| formula | space group | case | theory | remark | result |
|---|---|---|---|---|---|
| Nb7Ru6B8 | P6/m | P substituting for B (6-fold site), 1 in 16 | HSE06 | - | energy of substitution 0.07 eV |
| MgV2O2F8 | C2/m | - | HSE06+D3(BJ) | doubtful: it includes the strain energy of another functional's geometry | E_form -2.94 eV atom⁻¹ |
| YAgAl₄Ge₂ (yttrium silver aluminum germanide) | R3̄m | (112̄0)-oriented surface, film thickness 10.5 Å | r²SCAN | - | mean NN distance 2.604 Å; distance between the top and bottom atomic planes of the slab 8.684 Å; shortest nearest-neighbor distance 2.545 Å |
| Mg₂Sc₂Co intermetallic | I4/mmm | - | LDA | - | calculated band gap 0.00 eV |
| H₆SeSBr₂ | R3m | - | PET-MAD-S 1.6+D3(BJ) (machine-learned potential) | doubtful: it relaxed to a cell whose proportions differ from the given one's by over 8% | bulk modulus 15 GPa |
| LiBaBi intermetallic | P4/nmm | - | PBEsol | - | average volume per atom 31.4 Å^3/atom |
| PtAu₄ intermetallic | I4/m | neutral Au on the Pt site, supercell of 30 atoms, under platinum-rich conditions | SevenNet-l3i5 (machine-learned potential) | - | formation enthalpy -0.48 eV |
| MoCuAl₂ intermetallic | Cmmm | neutral Al-site vacancy, cell size N_atoms = 32 | r²SCAN+rVV10 | - | near-Fermi-level density of states (DOS, window half-width ≈ 0.4 eV) 0.409 states/eV per atom |